DFT results

We ran r2SCAN meta-GGA on cesium neodymium tetraphosphate (No. 4) (remark: 4f levels left out) and found that its calculated smallest direct band-gap energy E_g,dir is 6.11 eV.
We ran r²SCAN+U on SrNiReO6 (No. 5) and found that its T_C is 2.3 K, its mean-field ordering temperature is 5.4 K, its Curie–Weiss temperature is 5.4 K, its total magnon bandwidth W_mag is 5.3 meV, its quadratic spin-wave dispersion coefficient is 4.7 meV Å² and its exchange stiffness is 0.02 pJ/m.
When ZrCuZn3 (No. 11) is calculated with r2SCAN meta-GGA, the occupation n_4d per Zr atom is 3.7, the mean energy of the filled zirconium 4d states measured from the Fermi level is -1.89 eV, the occupation n_3d per Cu atom is 9.8, the mean energy of the filled copper 3d states measured from the Fermi level is -3.30 eV, the occupation n_3d per Zn atom is 9.9 and the mean energy of the filled zinc 3d states measured from the Fermi level is -7.61 eV.
When Er5Si4 (Pnma) is calculated with r2SCAN meta-GGA, the interband ε_2 at 3 eV is 11 and the interband ε_2 at 5 eV is 9.0.
When K3Mn2O8 (No. 166) is calculated with r²SCAN+U, the Mn–O nearest-neighbor distance is 1.61 angstrom and the K–O nearest-neighbor distance is 2.71 angstrom.
When HoPtAl (Pnma) is calculated with r2SCAN meta-GGA, the second-order elastic constant C44 is 70.6 GPa, the second-order elastic constant C55 is 21.2 GPa and the second-order elastic constant C66 is 39.6 GPa.
We ran r2SCAN meta-GGA on NiCu2 (Pnma) and found that its formation energy per atom is 0.04 eV/atom.
We ran r²SCAN+U+rVV10 on MnVCl6 (P1) and found that its T_C is 48 K, its mean-field ordering temperature is 150 K, its Curie–Weiss temperature is 120 K, its total magnon bandwidth W_mag is 65 meV, its quadratic spin-wave dispersion coefficient is 26 meV Å² and its exchange stiffness is 0.33 pJ/m.
When La6Pt3Ag (No. 11) is calculated with r2SCAN meta-GGA, the average Bader volume of La is 27.9 Å³, the average Bader volume of Pt is 37.2 Å³ and the average Bader volume of Ag is 37.7 Å³.
When C6H7ClN2O2 (No. 2) is calculated with r²SCAN+rVV10, the second-order elastic constant C24 is 0.5 GPa, the second-order elastic constant C25 is 0.8 GPa, the second-order elastic constant C26 is -0.8 GPa, the second-order elastic constant C34 is -19.9 GPa, the second-order elastic constant C35 is 6.7 GPa and the second-order elastic constant C36 is -3.1 GPa.
When Ti2Mn2Ir2GaGe (P-4m2) is calculated with r2SCAN meta-GGA, the V/N is 14.4 Å^3/atom.
We ran r²SCAN+U shifted to the HSE06 gap on KCo4(PO4)3 (No. 58) and found that its refractive index for 589 nm light polarised parallel to the a-axis is 1.71, its n (E ∥ b, λ = 589 nm) is 1.69 and its n_c(589 nm) is 1.71.
When KNaPb2Cl6 (R3) is calculated with r²SCAN+rVV10, the abs(C_Q) for Na is 0.429 MHz and the max. NQR freq. (Na) is 0.215 MHz.
We ran r2SCAN meta-GGA on Sc3TiP4 (No. 65) and found that its electric field gradient (EFG) V_zz at titanium nuclei is 0.66 ×10²¹ V/m², its (V_xx − V_yy)/V_zz at the Ti site is 0.30, its abs(C_Q) for Ti is 3.97 MHz and its max. NQR freq. (Ti) is 0.843 MHz.
When CaP4O11 (No. 64) is calculated with r2SCAN meta-GGA, the P–O nearest-neighbor distance is 1.45 angstrom and the Ca–O nearest-neighbor distance is 2.28 angstrom.
When NdCuSb2 (P4/nmm) is calculated with r2SCAN meta-GGA, the ρλ along the worst axis is 85.2 ×10⁻¹⁶ Ω m².